Computed values

Calculations on an isolated slab with 6 metal-atom layers built from bulk P21/c HfO₂ in the (-111) orientation (2 × 1 lateral supercell, no passivation, La_Hf ×2 and V_O ×1 per 87 Å² cell, dopants in the outermost cation plane) with one-shot HSE06 on r2SCAN+rVV10 orbitals and geometries (remark: not checked against measurements) yield a La solution energy with hexagonal La₂O₃ as reactant and monoclinic HfO₂ as product of -0.736 eV per La.